Computed values

| crystal | symmetry | system | functional | remark | substitution energy E_sub [eV] |
|---|---|---|---|---|---|
| Ge₂SiC | P3m1 | Al_{Si} center, substitution level 1/9 | PW91 | doubtful: it includes the strain energy of another functional's geometry | 0.1 |
| Al₄P₃As | R3m | C_{As} center, substitution level 1/4 | MACE-MPA-0 (machine-learned potential) | - | 1.4 |
| AlB₂N₃ | I-4m2 | Cd_{Al} center, substitution level 1/5 | MACE-MPA-0 (machine-learned potential) | - | 5.7 |
| Al₂BaP₂ | P6₃/mmc | Se_{P} center, substitution level 1/12 | PBE | - | -0.4 |
| MoWN₂ | P6₃/mmc | C_{N} center, substitution level 1/16 | vdW-DF2 | doubtful: it includes the strain energy of another functional's geometry | 0.2 |
| CdAgSb | F-43m | Sn_{Sb} center, substitution level 1/8 | PBEsol | doubtful: it includes the strain energy of another functional's geometry | 0.0 |
| cristobalite-type BPO₄ | - | Si_{P} center, substitution level 1/5 | SevenNet-0 (machine-learned potential) | - | 0.4 |
| 4H-PbI₂ | P6₃mc | Cu_{Pb} center, substitution level 1/8 | PET-OMat-S+D3(BJ) (machine-learned potential) | - | 2.3 |
| GeSiO4 | Cmmm | Ag substituting for Si, 1 in 4 | PET-OMat-S (machine-learned potential) | - | 9.7 |
| Sn₂Si₃C₄Ge | P3m1 | N_{C} center (next to 3 Si and 1 Sn), substitution level 1/16 | MACE-MPA-0 (machine-learned potential) | - | -0.4 |
| Si₂GeSn | Pmm2 | vanadium substituting for Si (next to 2 Si and 2 Sn), doped at 1 in 16, biaxially strained by -2.4% in the (001) plane (tetragonal {001}) | LDA | doubtful | 2.8 |
| hcp Re | - | Zn_{Re} center, substitution level 1/36 | PBEsol | - | 0.9 |